Calculations on VMnFe2 (F-43m) with r2SCAN yield a crystallographic density Dx of 7.34 g/cc, a formation energy with respect to competing phases of 64 meV/atom, an atomization energy per atom of 4.36 eV per atom and a DOS(EF) of 0.64 per eV per atom.

Calculations on WAs2Te2 (R3m) with r2SCAN+D4 yield a crystallographic density Dx of 7.55 g/cc and a formation energy with respect to competing phases of 20 meV/atom.

Calculations on AlB2-type TiB2 with r2SCAN yield a crystallographic density Dx of 4.52 g/cc, an atomization energy per atom of 6.80 eV per atom and a DOS(EF) of 0.124 per eV per atom. When it is measured, the density is 4.5 g/cm³ (pore-free) and the cohesive energy is 1860 kJ/mol.

With PBEsol, we obtain for Li2PdH4 (I4/mmm) a crystallographic density Dx of 3.64 g/cc, a formation energy with respect to competing phases of 30 meV/atom and a DOS(EF) of 0.09 per eV per atom.

With r2SCAN, we obtain for ScAlO3 (P63cm) a crystallographic density Dx of 3.89 g/cc and an atomization energy per atom of 6.80 eV per atom. As measured, ScAlO3 (perovskite, Pnma) has a density of 4.28 g/cm³.

With r2SCAN, we obtain for Y5Pt2In4 (Pbam) a crystallographic density Dx of 8.00 g/cc, a formation energy with respect to competing phases of -5 meV/atom, an atomization energy per atom of 4.72 eV per atom and a DOS(EF) of 0.54 per eV per atom.

Calculations on beta-CrPO4 with r2SCAN+U yield a crystallographic density Dx of 3.94 g/cc and a formation energy with respect to competing phases of -36 meV/atom.

Calculations on K2NiF5 (P4/mmm) with r2SCAN+U yield a crystallographic density Dx of 3.00 g/cc and a formation energy with respect to competing phases of 1 meV/atom.

With r2SCAN, we obtain for cubic Laves phase LaRh2 a crystallographic density Dx of 10.22 g/cc, a formation energy with respect to competing phases of -92 meV/atom, an atomization energy per atom of 5.67 eV per atom and a DOS(EF) of 0.41 per eV per atom.

Calculations on Mg3MoN4 (P-43m) with r2SCAN yield a crystallographic density Dx of 3.64 g/cc, a formation energy with respect to competing phases of 57 meV/atom and an atomization energy per atom of 4.68 eV per atom.

With r2SCAN, we obtain for SrBe4ZrO7 (P63mc) a crystallographic density Dx of 4.44 g/cc, a formation energy with respect to competing phases of 15 meV/atom and an atomization energy per atom of 6.47 eV per atom.

Calculations on GaGe2Si4As (C2/m) with r2SCAN yield a crystallographic density Dx of 3.89 g/cc, a formation energy with respect to competing phases of 94 meV/atom and an atomization energy per atom of 4.04 eV per atom.

With r2SCAN+rVV10, we obtain for SnSbP (Pbam) a crystallographic density Dx of 5.40 g/cc, a formation energy with respect to competing phases of 26 meV/atom and an atomization energy per atom of 3.29 eV per atom.

Calculations on LiGaTiGeO6 (P1) with r2SCAN yield a crystallographic density Dx of 4.72 g/cc and an atomization energy per atom of 5.38 eV per atom.

Calculations on MnGeTe2 (R-3m) with r2SCAN yield a crystallographic density Dx of 6.16 g/cc and an atomization energy per atom of 3.15 eV per atom.

Calculations on Ag2GaBO4 (I-4) with r2SCAN yield a crystallographic density Dx of 6.65 g/cc, a formation energy with respect to competing phases of 77 meV/atom and an atomization energy per atom of 4.74 eV per atom.

Calculations on Ca3YMg2C6P4 (P3m1) with r2SCAN yield a crystallographic density Dx of 2.66 g/cc, a formation energy with respect to competing phases of 43 meV/atom, an atomization energy per atom of 5.37 eV per atom and a DOS(EF) of 0.10 per eV per atom.

With r2SCAN, we obtain for Gd2Mn2Ni5Cu3 (R3m) a crystallographic density Dx of 8.90 g/cc, a formation energy with respect to competing phases of 34 meV/atom, an atomization energy per atom of 4.36 eV per atom and a DOS(EF) of 0.53 per eV per atom.

Calculations on BiInS2 (P63/mcm) with r2SCAN+rVV10 yield a crystallographic density Dx of 6.17 g/cc, a formation energy with respect to competing phases of 18 meV/atom, an atomization energy per atom of 3.40 eV per atom and a DOS(EF) of 0.05 per eV per atom.

With r2SCAN, we obtain for alpha-Na2Si2O5 a crystallographic density Dx of 2.51 g/cc, a formation energy with respect to competing phases of -7 meV/atom and an atomization energy per atom of 5.58 eV per atom. When it is measured, the density is 2.48 g/cm³ (α, high-temperature orthorhombic).

With r2SCAN+rVV10, we obtain for Cs2Cu2In2Te5 (I-4) a crystallographic density Dx of 5.29 g/cc, a formation energy with respect to competing phases of 98 meV/atom and an atomization energy per atom of 3.10 eV per atom.

Calculations on Li4In7AlGe4Sb4 (P2) with r2SCAN+rVV10 yield a crystallographic density Dx of 5.27 g/cc, a formation energy with respect to competing phases of 26 meV/atom and an atomization energy per atom of 3.06 eV per atom.

With r2SCAN, we obtain for PtGa (Pnma) a crystallographic density Dx of 13.10 g/cc, a formation energy with respect to competing phases of -73 meV/atom, an atomization energy per atom of 4.95 eV per atom and a DOS(EF) of 0.25 per eV per atom.

Calculations on NiIr2O6 (P42/mnm) with r2SCAN yield a crystallographic density Dx of 9.70 g/cc, a formation energy with respect to competing phases of -29 meV/atom, an atomization energy per atom of 4.96 eV per atom and a DOS(EF) of 0.49 per eV per atom.